Simulation summary

| Formula | System | Theory | Remark | Result |
|---|---|---|---|---|
| bare wurtzite ZnO(10-10) | reaction NH3 → NH2* + H* (dissociative adsorption), cell area 1.34 nm² | r²SCAN+rVV10 | - | saddle-point distance R(H···O) of the bond formed in the reaction 1.17 Å; saddle-point distance R(N···Zn) of the bond formed in the reaction 1.94 Å; saddle-point distance R(H···N) of the bond broken in the reaction 1.36 Å; lower bound on the imaginary frequency of the transition state 844 cm-1 |
| bare Ta(110) | reaction OMe* + H* → MeOH (ligand's removal by adsorbed hydrogen; following MeOH → OMe* + H*), 1.23 nm² cell | r²SCAN+rVV10 | - | TS distance between the H and O atoms that become bonded 1.07 Å; TS bond length r(H–Ta), shortest of 3 bonds broken in the reaction 2.35 Å; TS bond length r(H–Ta), longest of 3 bonds broken in the reaction 2.80 Å; TS bond length r(O–Ta), shortest of 3 bonds broken in the reaction 2.29 Å; TS bond length r(O–Ta), longest of 3 bonds broken in the reaction 3.68 Å; lower bound on the imaginary frequency of the transition state 204 cm-1 |
| OH-covered a-SiO₂ with 4.1 OH sites per nm² | reaction O-H* + O-Ge(OH)3* → (O)2Ge(OH)2* + H2O (condensation; following O-H* + GeCl4 → O-GeCl3* + HCl and then O-GeCl3* + H2O → O-GeCl2(OH)* + HCl and then O-GeCl2(OH)* + H2O → O-GeCl(OH)2* + HCl and then O-GeCl(OH)2* + H2O → O-Ge(OH)3* + HCl; the grafted Ge is bonded to one O of the surface), cell area 1.45 nm² | r²SCAN+rVV10 | one patch of a glass that a learned potential made | saddle-point distance R(H···O) of the bond formed in the reaction 1.35 Å; saddle-point distance R(Ge···O) of the bond formed in the reaction 1.95 Å; saddle-point distance R(O···H) of the bond broken in the reaction 1.12 Å; saddle-point distance R(Ge···O) of the bond broken in the reaction 1.93 Å; lower bound on the imaginary frequency of the transition state 714 cm-1 |